With r2SCAN+rVV10, we obtain for a Zr-for-Ge substitution in triclinic Ge4SeS3 (P-1) (at the 2i position of the ordered alloy, a site surrounded by 2 S and 1 Se atoms at 2.48 Å on average) (remark: this charge state isn't settled) a d_min(Zr–S), q = 0 of 2.58 angstrom and a Zr off-site displacement, q = 0 of 0.45 angstrom.